Computed values

MgAgAl in No. 74 by EAM (force field) => highest zone-center phonon frequency of the computed cell 349.2 cm-1
In₆PSb₂As₃ in No. 5 by r2SCAN => highest zone-center phonon frequency of the computed cell 290.6 cm-1, energy relative to the composition-weighted average of In₆PAs₅ and In₆PSb₅ in their C222 forms 13.12 meV atom⁻¹
Na₂SnZrS₄ in No. 10 by r2SCAN => highest zone-center phonon frequency of the computed cell 301.0 cm-1
MoNi₅ in No. 123 by PET-OMat-S (machine-learned potential) => highest zone-center phonon frequency of the computed cell 276.9 cm-1
ordered Sn₁.₅Ge₀.₅C in No. 119 by PET-MAD-S 1.6 (machine-learned potential) => highest zone-center phonon frequency of the computed cell 580.5 cm-1
gallium(III) antimonide-I by r2SCAN => highest zone-center phonon frequency of the computed cell 223.3 cm-1
BaSrCdSb₂ in No. 8 by B3LYP+SOC => highest zone-center phonon frequency of the computed cell 131.7 cm-1, energy relative to the composition-weighted average of Ba₂CdSb₂ and Sr₂CdSb₂ in their Cmc21 forms 4.966 meV atom⁻¹
Li₃Au₃H₄F₂ in No. 8 by r2SCAN => highest zone-center phonon frequency of the computed cell 2209 cm-1
ordered Al₀.₂₅Ga₀.₇₅P₀.₅As₀.₂₅Sb₀.₂₅ in No. 25 by r2SCAN => highest zone-center phonon frequency of the computed cell 403.4 cm-1, energy relative to the composition-weighted average of Ga₄P₂AsSb and Al₄P₂AsSb in their Pmm2 forms -7.124 meV atom⁻¹
PdPt₃Al₈ in No. 221 by EAM (force field) => highest zone-center phonon frequency of the computed cell 296.9 cm-1, energy relative to the composition-weighted average of PdAl₂ and PtAl₂ in their Fm-3m forms 15.43 meV atom⁻¹
Zn₅CdO₆ in No. 155 by r2SCAN => highest zone-center phonon frequency of the computed cell 593.0 cm-1
SrCaCdAsSb in No. 36 by HSE06 => highest zone-center phonon frequency of the computed cell 215.9 cm-1
Au₃NbSe₂STe in No. 8 by HSE06 => highest zone-center phonon frequency of the computed cell 389.6 cm-1, energy relative to the composition-weighted average of Au₃NbSe₃Te and Au₃NbS₃Te in their R3m forms -1.425 meV atom⁻¹
NiPt₂Fe in No. 123 by PET-OMat-S (machine-learned potential) => highest zone-center phonon frequency of the computed cell 234.4 cm-1
α-cristobalite aluminium orthophosphate by r2SCAN+D3(BJ)-ATM => highest zone-center phonon frequency of the computed cell 1218 cm-1
SrCaSnO₄ in No. 26 by r2SCAN+D3(BJ)-ATM => highest zone-center phonon frequency of the computed cell 615.1 cm-1, energy relative to the composition-weighted average of Ca₂SnO₄ and Sr₂SnO₄ in their Pbam forms 9.585 meV atom⁻¹
ordered Si₃Sn₀.₅Ge₁.₅C in No. 42 by LDA => highest zone-center phonon frequency of the computed cell 706.4 cm-1
ordered In₀.₅Ga₀.₂₅Al₀.₂₅As₀.₅P₀.₅ in No. 8 by SOGGA11 => highest zone-center phonon frequency of the computed cell 401.9 cm-1, energy relative to the composition-weighted average of In₂GaAlAs₄ and In₂GaAlP₄ in their Cm forms 4.677 meV atom⁻¹
CsCl-type LuZn by PET-OMat-S (machine-learned potential) => highest zone-center phonon frequency of the computed cell 131.8 cm-1
SnO2 in Pnma by PBEsol => highest zone-center phonon frequency of the computed cell 621.6 cm-1
YAuAgGa in Imm2 by PET-OMat-S (machine-learned potential) => highest zone-center phonon frequency of the computed cell 172.2 cm-1
SrTiF₅ in No. 15 by r2SCAN => highest zone-center phonon frequency of the computed cell 578.9 cm-1, maximum atom-resolved spin moment 0.758 μ_B
ordered Ga₂Te₂.₅Se₀.₅ in No. 1 by HSE06 => highest zone-center phonon frequency of the computed cell 264.6 cm-1, energy relative to the composition-weighted average of Ga₂Se₃ and Ga₂Te₃ in their Cc forms 2.339 meV atom⁻¹
wurtzite gallium monophosphide in No. 186 by r2SCAN => highest zone-center phonon frequency of the computed cell 386.2 cm-1